First-principles data

Within r2SCAN meta-GGA, Cr2CaS4 (Fd-3m, No. 227) is found to have a density of 3.09 g/cm³, an energy above the lowest-energy combination of other phases of 117 meV atom⁻¹ and a cohesive energy per atom of 4.31 eV atom⁻¹.

Within r2SCAN meta-GGA, SrRbCs2Br5 (P21/m, No. 11) is found to have a density of 3.76 g/cm³ and a cohesive energy per atom of 3.30 eV atom⁻¹.

KFeO2 (I-4) was studied in r2SCAN+U, where its density equals 3.31 g/cm³ and its energy above the lowest-energy combination of other phases equals 81 meV atom⁻¹.

In the lab, Li4SnS4 (orthorhombic, Pnma) shows a density of 2.6 g/cm³ (100 K, X-ray density). Li4SnS4 (I-42m) was studied in r2SCAN meta-GGA, where its density equals 2.37 g/cm³, its energy above the lowest-energy combination of other phases equals 42 meV atom⁻¹ and its cohesive energy per atom equals 3.54 eV atom⁻¹.

LiCeMgAu (P4/nmm) was studied in r2SCAN meta-GGA, where its density equals 6.55 g/cm³, its energy above the lowest-energy combination of other phases equals 129 meV atom⁻¹, its cohesive energy per atom equals 3.03 eV atom⁻¹ and its density of states at the Fermi energy equals 1.06 per eV per atom.

TlNi2As2 (I4/mmm, No. 139) was studied in r2SCAN+rVV10, where its density equals 8.16 g/cm³, its energy above the lowest-energy combination of other phases equals 90 meV atom⁻¹, its cohesive energy per atom equals 3.82 eV atom⁻¹ and its density of states at the Fermi energy equals 0.52 per eV per atom.

CrLi3Cs2Te4 (Ibam, No. 72) was studied in r2SCAN meta-GGA, where its density equals 4.26 g/cm³, its energy above the lowest-energy combination of other phases equals 37 meV atom⁻¹, its cohesive energy per atom equals 2.89 eV atom⁻¹ and its density of states at the Fermi energy equals 0.37 per eV per atom.

Lu2RaO4 (Fd-3m, No. 227) was studied in r2SCAN+rVV10, where its density equals 8.90 g/cm³ and its cohesive energy per atom equals 6.67 eV atom⁻¹.

Within r2SCAN meta-GGA, Ir2HfSi2 (P-3m1, No. 164) is found to have a density of 12.10 g/cm³, a cohesive energy per atom of 6.67 eV atom⁻¹ and a density of states at the Fermi energy of 0.602 per eV per atom.

V5OsSi2 (P-4m2) was studied in r2SCAN meta-GGA, where its density equals 8.16 g/cm³, its energy above the lowest-energy combination of other phases equals -65 meV atom⁻¹, its cohesive energy per atom equals 5.72 eV atom⁻¹ and its density of states at the Fermi energy equals 0.46 per eV per atom.

NbCr2ScS6 (R-3, No. 148) was studied in r2SCAN+rVV10, where its density equals 3.75 g/cm³ and its cohesive energy per atom equals 5.03 eV atom⁻¹.

Within r2SCAN meta-GGA, Al6MgP6Te (Cmc21, No. 36) is found to have a density of 2.69 g/cm³ and a cohesive energy per atom of 4.01 eV atom⁻¹.

Ni2TiMgSb2 (R3m, No. 160) was studied in r2SCAN meta-GGA, where its density equals 6.79 g/cm³ and its cohesive energy per atom equals 4.07 eV atom⁻¹.

Within r2SCAN meta-GGA, Ti2CBi2 (P63/mmc, No. 194) is found to have a density of 8.36 g/cm³, a cohesive energy per atom of 4.84 eV atom⁻¹ and a density of states at the Fermi energy of 0.48 per eV per atom.

Cr3Y2O12 (P1, No. 1) was studied in r2SCAN+U, where its density equals 2.82 g/cm³.

Mn4MgO8 (P-1, No. 2) was studied in r2SCAN+U, where its density equals 4.28 g/cm³ and its energy above the lowest-energy combination of other phases equals 53 meV atom⁻¹.